We ran hybrid DFT (HSE06) on a Ge dangling bond backed by two Si and one Ge near the interface of SiO$_{2}$ on relaxed Si$_{0.25}$Ge$_{0.75}$(001) (1.4 angstroms inside the Si$_{0.25}$Ge$_{0.75}$ from interface 1) (remark: one site in one model; one charge is only metastable; this method failed its lab check on Si and SiC) and found that its +1/0 trap level above the Si$_{0.25}$Ge$_{0.75}$ valence band edge is -0.04 eV, its E$_{CBM}$(Si$_{0.25}$Ge$_{0.75}$) − ε(+1/0) is 0.87 eV, its +1/0 trap level above the valence band edge of amorphous SiO$_{2}$ is 4.31 eV and its conduction band minimum of amorphous SiO$_{2}$ minus the (+1/0) charge transition level is 3.16 eV.